When scandium on the silicon site neighboring beryllium on the silicon site in 4H-silicon carbide (4H polytype, charge 0, spin 1/2, on the quasi-cubic site of Si and the quasi-cubic site of Si, about C1 symmetry, nucleus: C with 4 Si at 1.88 to 1.89 Å, 2.88 Å from the atom with the most spin) is calculated with DD-PBE0 on HSE06 geometries, the ¹³C Fermi contact term a is 11.8 MHz, the b(¹³C) (where A∥ = a + 2b) is 3.72 MHz and the integrated spin magnetization in the atom's Voronoi volume is 0.034 electrons.
We ran r2SCAN on HSE06 geometries on an iron substitutional in diamond (carbon) (charge +1, spin 1/2, about D2d symmetry, nucleus: C with 4 C at 1.54 Å, 3.56 Å from the atom with the most spin, mean of 2 alike) (remark: in a test radical the isotropic part was over 25% off the all-electron value) and found that its ¹³C Fermi contact term a is 0.33 MHz and its b(¹³C) (where A∥ = a + 2b) is 0.52 MHz.